Simulation summary

| formula | symmetry | method | r2SCAN superconducting gap anisotropy on the Fermi surface [%] | intrinsic coherence length ξ0 from r²SCAN [nm] | defect-free London length λL with the r2SCAN functional [nm] | λep⟨(ħω)²⟩ with the r²SCAN functional [meV²] | logarithmic moment ω_log of the Eliashberg spectral function at the r2SCAN level [meV] |
|---|---|---|---|---|---|---|---|
| Zr7TaN8 | No. 187 | r2SCAN | 38 | 97 | 101 | 941 | 31.9 |